{"formula": "Ti4Mo2Si5", "sg": "Ibam", "xc": "r2SCAN", "density [g/cm³]": 5.38, "energy above competing phases [meV/atom]": 47, "cohesive energy [eV/atom]": 5.52, "states at Fermi level [per eV per atom]": 0.44}